Compound	System	Method	Remark	C_Q (e²qQ/h) of ¹⁷O [MHz]
amorphous InGaZnO4 of low density (5.53 g/cm³)	O atom (bonded to 1 In, 1 Ga and 2 Zn at 1.83 to 2.49 Å), defect-free, quenched sample 6	r²SCAN with semicore states	such values missed their lab check; a learned potential made the glass	4.07